Simulation summary

HfSi8Ti2Zr [Amm2, No. 38] | DFT (PBE) (remark: doubtful: it includes the strain energy of another functional's geometry) | heat of formation: -0.58 eV/atom
CdMg6Se3Te4 [R3m, No. 160] | LAK (remark: doubtful: it includes the strain energy of another functional's geometry) | heat of formation: -1.07 eV/atom
Ga3InSb4 [Pm, No. 6] | revPBE (remark: doubtful: it includes the strain energy of another functional's geometry) | heat of formation: -0.15 eV/atom
GaIn4P5 [R3m, No. 160] | MACE-MPA-0 (machine-learned potential) | heat of formation: -0.25 eV/atom
cadmium tin nitride [R3m, No. 160] | DFT (PBE) | heat of formation: 0.40 eV/atom
BSc2N3 [P3m1] | MACE-MPA-0 (machine-learned potential) | heat of formation: -0.96 eV/atom
As3GaIn2 [P3m1, No. 156] | DFT (PBEsol) | heat of formation: -0.21 eV/atom
tetrataenite (FeNi), relaxed from Cmmm | DFT (PBEsol) | heat of formation: -0.05 eV/atom
In2TeO [Ama2] | DFT (LDA) | heat of formation: -0.60 eV/atom
nevskite (bismuth monoselenide) | r2SCAN+D3(BJ) (remark: doubtful: it includes the strain energy of another functional's geometry) | heat of formation: -0.36 eV/atom [experiment: formation enthalpy -48.1 kJ/mol (298.15 K, direct synthesis calorimetry)]
InO6SbSr2 [P4/mmm, No. 123] | MACE-MPA-0+D3(BJ) (machine-learned potential) | heat of formation: -2.32 eV/atom
CoFePt2 [Fm-3m, No. 225] | DFT (r2SCAN) (remark: not the ground state; doubtful: it includes the strain energy of another functional's geometry) | heat of formation: -0.13 eV/atom